Calculated properties

Formula & Case & Theory & Energy relative to the unstrained structure [meV/atom] & Shearing stress [GPa] \\
\hline
tetragonal calcium titanium oxide & [100], [001] shear strain component = +1.5% & rigid-ion Morse (force field) & -1.317 & 1.934 \\